{"formula": "bare TiN(100)", "case": "bis(ethylcyclopentadienyl)ruthenium adsorbed on a full inhibitor layer of methanesulfonic acid (bound by MeSO3H → CH3SO3* + ½ H2; 5.6 per nm²), 1.78 nm² cell", "xc": "rev-vdW-DF2//r²SCAN+rVV10", "remark": "not checked against measurements", "molecular ΔE_ads (negative for binding) [eV]": -0.59}
{"formula": "clean W(110) surface", "case": "reaction SiH2(NEt2)2 → SiH2(NEt2)* + NEt2* (SiH2(NEt2)2 = bis(diethylamino)silane) at a full inhibitor layer of aniline (bound by aniline → C6H6N* + ½ H2; 2.7 per nm²), surface cell area 1.48 nm², p = 10 Pa", "xc": "transition-state theory on rev-vdW-DF2//r²SCAN+rVV10", "remark": "not checked against measurements; the inhibitors move aside, over an unknown barrier; with estimated vibrations", "log10 k_fwd (k_fwd in s⁻¹, adsorbed reactant) at 250 °C": -11.2}
{"formula": "amorphous HfO2 with 6.7 OH per nm²", "case": "reaction O-H* + Hf(OiPr)4 → O-Hf(OiPr)3* + iPrOH (Hf(OiPr)4 = tetraisopropoxohafnium) at a full inhibitor layer of aniline (bound by aniline + OH* → C6H6N* + H2O; 4.2 per nm²), 1.19 nm² cell, gas at 10 Pa", "xc": "transition-state theory on HSE06-D3(BJ)//r²SCAN+rVV10", "remark": "not checked against measurements; a surface atom is drawn up, over an unknown barrier; an unconfirmed saddle; crowded by its periodic images; one patch of a glass that a learned potential made; with estimated vibrations", "log10 k_fwd (k_fwd in s⁻¹, adsorbed reactant) at 250 °C": -6.3}
{"formula": "amorphous WO3 with 4.1 OH per nm² (a model of tungsten's native oxide), carrying the product of O-H* + MoCp2H2 → O-MoH2(C5H5)* + CpH", "case": "H2 adsorbed, 1.46 nm² cell", "xc": "HSE06-D3(BJ)//r²SCAN+rVV10", "remark": "not checked against measurements; one patch of a glass that a learned potential made", "molecular ΔE_ads (negative for binding) [eV]": -0.13}
{"formula": "amorphous SiO2 with 4.1 OH/nm²", "case": "reaction O-H* + MoO2Cl2 → O-MoO2Cl* + HCl at a full inhibitor layer of phenylphosphonic acid (bound by PhPO3H2 + OH* → PC6H6O3* + H2O; 3.4 per nm²), 1.45 nm² supercell", "xc": "HSE06-D3(BJ)//r²SCAN+rVV10", "remark": "not checked against measurements; a higher saddle may lie on the way; a surface atom is drawn up, over an unknown barrier; an unconfirmed saddle; one patch of a glass that a learned potential made; the slab has a lower form", "E_TS relative to the separated reactants [eV]": 1.19, "ΔE‡ (from the adsorbed state) [eV]": 2.41}
{"formula": "clean Cu(111) surface", "case": "dicarbonyl(cyclopentadienyl)cobalt adsorbed on a full inhibitor layer of butanethiol (bound by BuSH → C4H9S* + ½ H2; 6.1 per nm²), less one molecule per cell,, surface cell area 1.48 nm², p = 10 Pa", "xc": "transition-state theory on optB88-vdW//r²SCAN+rVV10", "remark": "not checked against measurements; with estimated vibrations", "log10 of the equilibrium fractional coverage by the intact molecule at 250 °C, ignoring reactions": -7.8}
{"formula": "clean Mo(110) surface", "case": "reaction [C4H9S]* + ZnEt2 → Et* + [C4H9S]ZnEt (ZnEt2 = diethylzinc) at a full inhibitor layer of butanethiol (bound by BuSH → C4H9S* + ½ H2; 5.9 per nm²), surface cell area 1.54 nm², p = 10 Pa", "xc": "transition-state theory on r²SCAN+rVV10", "remark": "not checked against measurements; from a constrained structure, not a true saddle; the products lie above the transition state; the top may be a constrained point on the way into the layer; with estimated vibrations", "lg(r_net / s⁻¹) per site, competing pathways excluded, T = 150 °C": -28.0, "lg(r_net / s⁻¹) per site, competing pathways excluded, T = 250 °C": -21.7, "lg(r_net / s⁻¹) per site, competing pathways excluded, T = 350 °C": -17.5}
{"formula": "bare Ru(0001)", "case": "H2O adsorbed on a full inhibitor layer of butanoic acid (bound by nPrCOOH → C4H7O2* + ½ H2; 6.3 per nm²), 1.57 nm² cell", "xc": "optB88-vdW//r²SCAN+rVV10", "remark": "r2SCAN+rVV10 missed its lab check on layers' densities and losses; includes a rearrangement of the surface", "molecular ΔE_ads (negative for binding) [eV]": -0.79}
{"formula": "amorphous Si3N4 with 4.3 NH2 and 4.3 NH per nm²", "case": "reaction [C2H4S2]H* + Hf(NMe2)4 → [C2H4S2]Hf(NMe2)3* + HNMe2 (Hf(NMe2)4 = tetrakis(dimethylamido)hafnium) at a full inhibitor layer of 1,2-ethanedithiol (bound by ethanedithiol + NH2* → C2H5S2* + NH3; 3.4 per nm²), 1.16 nm² cell", "xc": "optB88-vdW//r²SCAN+rVV10", "remark": "not checked against measurements; its edge-sharing tetrahedra may be unusually reactive; one patch of a glass that a learned potential made; the reference layer relaxed to a lower form; the slab has a lower form", "ΔE_rxn (separated reactants → adsorbed products) [eV]": -2.04, "reaction energy from the separated reactants to the separated products [eV]": -1.16}
{"formula": "amorphous Al2O3 surface with 7.2 OH per nm², after dissociative adsorption Ru(chd)(CO)3 → Ru(chd)(CO)2* + CO", "case": "reaction Ru(chd)(CO)2* + H2 → RuH(CO)2(chd·H)* (and then RuC8H10O2 leaves to the gas), surface cell area 1.11 nm², p = 10 Pa", "xc": "transition-state theory on HSE06-D3(BJ)//r²SCAN+rVV10", "remark": "not checked against measurements; one patch of a glass that a learned potential made; the saddle covers only part of the step; the saddle may be that of another motion; the slab has a lower form; with estimated vibrations", "log10 k_fwd (k_fwd in s⁻¹, adsorbed reactant) at 250 °C": 4.8}
{"formula": "OH/H-terminated Si(100)-(2×1) (one of each per dimer, all OH on the same side of the dimer row)", "case": "reaction O-[C3H9Si]* + MoCl5 → O-MoCl4* + [C3H9Si]Cl at a full inhibitor layer of (dimethylamino)trimethylsilane (bound by SiMe3(NMe2) + H* → SiC3H9* + C2H7N; 3.4 per nm²), 1.18 nm² supercell", "xc": "HSE06-D3(BJ)//r²SCAN+rVV10", "remark": "not checked against measurements; an electron may have moved between the precursor and the surface; from a constrained structure, not a true saddle", "E_TS relative to the separated reactants [eV]": 3.90}
{"formula": "bare Pt(111)", "case": "reaction Ru(tmm)(CO)3 → Ru(tmm)(CO)2* + CO* (Ru(tmm)(CO)3 = tricarbonyl(trimethylenemethane)ruthenium) at a full inhibitor layer of pyridine (bound by pyridine → C5H4N* + ½ H2; 4.2 per nm²), 1.67 nm² cell, gas at 10 Pa", "xc": "transition-state theory on r²SCAN+rVV10", "remark": "not checked against measurements; an unconfirmed saddle; with estimated vibrations", "log10 of the prefactor of the reaction from the adsorbed state in s⁻¹ at 250 °C": 11.8, "log10 k_fwd (k_fwd in s⁻¹, adsorbed reactant) at 250 °C": -5.9}